| crystal | case | theory | d_NN(H–Zr) at q = -1 [angstrom] | displacement of H from the lattice site in charge state -1 [angstrom] |
|---|---|---|---|---|
| zircon-type ZrSiO4 | H_O | r²SCAN | 1.94 | 1.07 |